HfI4 on clean Co(0001), non-dissociative adsorption, θ = 1.19 nm⁻² by rev-vdW-DF2 → length of the shortest adsorbate-to-surface Hf-Co bond 2.28 Å